| Compound | Symmetry | Theory | Result |
|---|---|---|---|
| CaGe | Cmcm | r²SCAN | shear modulus μ 38 GPa; modulus of elasticity 91 GPa |
| rhombohedral ordered MgSe0.5S0.5 | R-3m | diffusion Monte Carlo on cohesion (with LDA's fixed nodes, against r2SCAN+rVV10) | DMC correction to the cohesive energy -0.24 eV atom⁻¹ |
| monoclinic GeCN3H6I3 | P21/c | DD-r2SCANH with spin-orbit coupling | calculated bandgap 3.99 eV |
| cubic ScPd (211) surface | Pm-3m | GGA-PBEsol | work function 3.42 eV |
| orthorhombic PdGe2 (110) surface | Pnnm | r²SCAN | work function 4.44 eV |
| half-Heusler NbRuSb | F-43m | G₀W₀@r2SCAN (with r2SCAN's spin-orbit coupling added) | calculated min. direct gap (G0W0, incl. SOC) 1.67 eV; calculated difference between the direct and fundamental band gaps (G0W0+SOC) 1.10 eV |
| monoclinic ordered Sr0.2Ca0.8O | C2/m | r²SCAN | formation energy -3.16 eV atom⁻¹ |
| GaGeSe | R-3m | HSEsol | formation energy -0.45 eV atom⁻¹ |